First-principles data

OH-terminated amorphous SiO2 (4.1 OH nm⁻²), reaction O-H* + HfCp(NMe2)3 → O-Hf(C5H5)(NMe2)2* + HNMe2 (HfCp(NMe2)3 = (cyclopentadienyl)tris(dimethylamido)hafnium) at a full inhibitor layer of butyltrihydroxysilane (bound by Si(nBu)(OH)3 + H* → SiC4H11O2* + H2O; 2.8 per nm²), less one molecule per cell,, 1.45 nm² supercell, gas pressure 10 Pa; transition-state theory on optB88-vdW//r2SCAN+rVV10 (remark: not checked against measurements; one patch of a glass that a learned potential made; the slab has a lower form; with estimated vibrations); log10 of the rate constant of the reaction from the adsorbed state in s⁻¹ (250 °C) 12.2
OH-terminated amorphous Al2O3 (7.2 OH nm⁻²), reaction SiMe3Cl → SiC3H9* + Cl* (SiMe3Cl = chlorotrimethylsilane), 1.11 nm² supercell, gas pressure 10 Pa; transition-state theory on optB88-vdW//r2SCAN+rVV10 (remark: r2SCAN+rVV10 missed its lab check on sticking probabilities; one patch of a glass that a learned potential made; the slab has a lower form; with estimated vibrations); log10 of the rate constant of the reaction from the adsorbed state in s⁻¹ (250 °C) 2.9